First-principles data

| Formula | System | Functional | Remark | Result |
|---|---|---|---|---|
| a 4-atom Mg cluster on bare TiN(111), ending in Ti | lowest form found, unreacted with the surface | r2SCAN+rVV10 | this method missed its lab check; the slab's magnetism may be an artefact | per-atom dissociation energy of the supported cluster into isolated adatoms 0.09 eV; E_detach (one atom to an isolated adatom) 0.18 eV; ΔE per atom relative to bulk metal -0.46 eV; Eb = (E_slab + n E_atom − E_cluster/slab)/n 2.27 eV; fragmentation energy into adsorbed clusters of 2 and 2 atoms 0.31 eV |
| a 5-atom Zn cluster on Si(111), with one H on each top Si atom | lowest form found, unreacted with the surface | DFT (PBEsol) | the same calculation in r2SCAN+rVV10 missed its lab check | per-atom dissociation energy of the supported cluster into isolated adatoms 0.36 eV; E_detach (one atom to an isolated adatom) 0.37 eV; ΔE per atom relative to bulk metal 1.15 eV; Eb = (E_slab + n E_atom − E_cluster/slab)/n 0.44 eV; fragmentation energy into adsorbed clusters of 3 and 2 atoms 0.85 eV |
| Ir_6 cluster on α-cristobalite SiO2(101) with 4.9 single silanols per nm² | putative global minimum, unreacted with the surface | rev-vdW-DF2 | the same calculation in r2SCAN+rVV10 missed its lab check; may include a change of the surface itself; rests on an intact structure that is metastable against reacting with the surface; a cluster changed between flat and heaped in this method; the flat form isn't level | per-atom dissociation energy of the supported cluster into isolated adatoms 3.08 eV; E_detach (one atom to an isolated adatom) 4.61 eV; ΔE per atom relative to bulk metal 3.10 eV; Eb = (E_slab + n E_atom − E_cluster/slab)/n 4.61 eV; fragmentation energy into adsorbed clusters of 4 and 2 atoms 4.69 eV; fragmentation energy into adsorbed clusters of 3 and 3 atoms 5.48 eV |